First-principles data

| Formula | Space group | Method | Remark | Result |
|---|---|---|---|---|
| CdSnAsSb | No. 160 | PBEsol | without LO-TO splitting | highest Γ-point phonon frequency 221 cm-1 |
| Li<sub>4</sub>Ge<sub>4</sub>AsP<sub>3</sub> | No. 160 | PBEsol | - | direction-averaged hole mass m<sub>h</sub> (harmonic mean) 0.433 m_e; Hill shear modulus 26.48 GPa; Hill Young's modulus E<sub>H</sub> 64.57 GPa; second-order elastic constant C<sub>11</sub> 116.6 GPa; second-order elastic constant C<sub>12</sub> 25.67 GPa; second-order elastic constant C<sub>13</sub> 20.28 GPa |